Q: What does HSE12 give for the tetragonal TiSiO4 (1 0 0) surface (P-421m) (thickness t = 4.4 Å)?
A: The theoretical band-gap energy is 5.6 eV.

Task: estimate the rVV10 result for monoclinic MoVS3Se (Pm).
Answer: density of states within about 0.4 eV of the Fermi energy 0.586 states/eV per atom

Task: estimate the HSE result for a Te dopant on a Sn site in tetragonal Sr2SnO4 (P42/ncm) (substitution level 1/4).
Answer: theoretical occupied-unoccupied gap 1.825 eV

Task: estimate the r²SCAN result for neutral antisite Ga on the La sublattice in tetragonal La2Au4Ga3Sb (P-4m2) (cell size N_atoms = 30).
Answer: average outward movement of the atoms coordinating the defect site 0.020 Å and greatest distance moved by any host atom 0.165 Å

Task: estimate the MACE-MPA-0 (machine-learned potential) result for tetragonal BaCoNiP2 (I-4m2).
Answer: volume 18 Å^3/atom

Q: What does PET-OMat-S (machine-learned potential) give for monoclinic Mg2Pd3Zn4 (C2/m)?
A: The E_f is -0.5 eV per atom.

Q: What does N12 give for a Zr dopant on a Ca site in tetragonal Ca2PtZn3Ga4 (P-4m2) (substitution level 1/8)?
A: The density of states within about 0.4 eV of the Fermi energy is 0.410 states/eV per atom.

Q: What does DFT-LDA give for a neutral La-site vacancy in tetragonal La2CuGa4Al3 (P-4m2) (30-atom supercell, referenced to the pure elements) (remark: doubtful: it includes the strain energy of another functional's geometry)?
A: The ΔEf is 3.7 eV.

Q: What does PET-OMat-S (machine-learned potential) give for trigonal Ta4TiRu7 (P3m1)?
A: The E_f is -0.2 eV per atom.

Q: What does rVV10 give for monoclinic TeS2 (C2) (remark: doubtful: the cell and its end members may not have kept one structure)?
A: The mixing enthalpy (reference states: S and Te, both in space group P3221) is 12.82 meV per atom.

Q: What does rVV10 give for a Re dopant on a Te site (site 1 of 3) in monoclinic As2Te3 (substitution level 1/18) (remark: doubtful)?
A: The substitution energy E_sub is 2.6 eV.

Task: estimate the PET-MAD-S 1.6 (machine-learned potential) result for the tetragonal Ba5Ag (1 1 0) surface (P4/mmm) (thickness t = 11.7 Å).
Answer: surface energy γ 0.3 J/m2

Q: What does r²SCAN give for the tetragonal KCdAs (1 0 0) surface (P4/nmm) (thickness t = 6.8 Å)?
A: The surface energy γ is 0.5 J/m2.

Task: estimate the SCAN result for a neutral Pb vacancy (next to 3 Se and 3 Te) in Pb4SSeTe2 (R-3m) (32-atom cell, from the pure elements) (remark: doubtful: it includes the strain energy of another functional's geometry).
Answer: ΔEf 2.3 eV

Q: What does HISS give for monoclinic BiSb3S2Se4 (Pm) (remark: doubtful: it includes the strain energy of another functional's geometry)?
A: The E_mix (ref. Bi2SSe2 and Sb2SSe2, both R-3m) is -14.01 meV per atom.

Task: estimate the HISS result for the (100) surface of Ba3Sr3Mg2 (Immm) (8.9 Å film).
Answer: density of states within about 0.2 eV of the Fermi energy 1.066 states/eV per atom

Q: What does SCAN give for tetragonal ordered MgSe0.5S0.5 (P-4m2)?
A: The volume is 24 Å^3/atom.

Task: estimate the HSE result for W substituting for Cu in delafossite LaCuO2 (R-3m) (1 in 8).
Answer: net spin magnetisation per cell 1 Bohr magnetons

Task: estimate the GGA-PBEsol result for P substituting for O (next to 1 W) in wolframite-type MgWO4 (P2/c) (1 in 16).
Answer: substitution energy E_sub 6.9 eV

Task: estimate the rMS-RPBEl result for Y3TaPd12 (P4/mmm).
Answer: density of states within about 0.4 eV of the Fermi energy 0.351 states/eV per atom

Q: What does GGA-PBEsol give for a Ga dopant on an Al site (13-fold site) in cubic Ti6Pt7Al16 (Fm-3m) (substitution level 1/16)?
A: The density of states within about 0.4 eV of the Fermi energy is 0.338 states/eV per atom.

Q: What does SCAN+rVV10 give for neutral antisite Cu on the Al sublattice (10-fold site) in orthorhombic YbCu4Al8 (Immm) (26-atom supercell, referenced to the pure elements) (remark: doubtful: it includes the strain energy of another functional's geometry)?
A: The ΔEf is -0.4 eV.

Task: estimate the GGA-PBEsol result for a S dopant on a F site in rhombohedral SrPdF6 (R-3m) (substitution level 1/24).
Answer: unit-cell parameter a 7.481 Å, c lattice constant 6.911 Å, mean shortest interatomic distance from the doping site 2.202 Å and ΔV_atom/V_atom 4.555 %

Task: estimate the HSE result for the (100) surface of Fr2VOF5 (I4mm) (12.7 Å film).
Answer: theoretical band-gap energy 4.7 eV

Q: What does GGA-PBEsol give for neutral antisite Nb on the W sublattice in tetragonal NbWMo6 (P4/mmm) (cell size N_atoms = 32)?
A: The density of states within about 0.4 eV of the Fermi energy is 0.499 states/eV per atom.

Q: What does HSE12 give for a film, in (100) orientation, of TaRu2Ge (about 8 Å thick, orientation given in the ordered crystal's axes, with osmium in place of the outermost ruthenium)?
A: The theoretical band-gap energy is 0.0 eV.

Q: What does r²SCAN give for orthorhombic PdPtNi6B4 (Amm2)?
A: The density is 10.18 g/cm3, the nearest-neighbor distance averaged over all atoms is 2.145 Å, the unit-cell parameter a is 4.410 Å, the b is 7.193 Å, the c lattice constant is 7.169 Å and the mean Pd–neighbor distance (15 nearest neighbors) is 2.539 Å.

Q: What does r²SCAN+D3(BJ)-ATM give for the monoclinic CuCdAlS3 (0 1 0) surface (Cm) (thickness t = 3.8 Å)?
A: The CBM depth below vacuum is 3.4 eV.

Task: estimate the r²SCAN result for rhombohedral LaFe (R-3m) (remark: doubtful: it relaxed to a cell whose proportions differ from the given one's by over 8%).
Answer: lowest ω_opt(Γ) (< 0 if imaginary) 64.66 cm⁻¹

Task: estimate the DFT-LDA result for a Pb dopant on a Ga site (next to 1 In and 3 Se) in hexagonal ordered In0.5Ga0.5Se (P-6m2) (substitution level 1/12) (remark: doubtful).
Answer: net spin magnetisation per cell 0.333 Bohr magnetons and maximum spin magnetic moment on a single atom 0.085 Bohr magnetons

Q: What does vdW-DF3-opt2 give for the monoclinic Y6SbTe3S2 (0 1 0) surface (C2/m) (thickness t = 18.5 Å)?
A: The density of states within about 0.2 eV of the Fermi energy is 0.567 states/eV per atom.

Q: What does r²SCAN give for a Cr dopant on a Ti site in γ-TiAl (P4/mmm) (substitution level 1/16)?
A: The substitution energy E_sub is 1.3 eV.